Computed values

When the (11-20) surface of In4Se3S (space group P63mc) is calculated with r2SCAN (remark: on (11−20), C next to In, H to Se), the barrier to splitting adsorbed CH4 in r2SCAN is 1.54 eV, the barrier to splitting gaseous CH4 in r2SCAN is 1.37 eV, the energy of CH4's fragments side by side in r2SCAN is 0.30 eV and the transition-state energy for splitting CH4 in r2SCAN is 1.37 eV.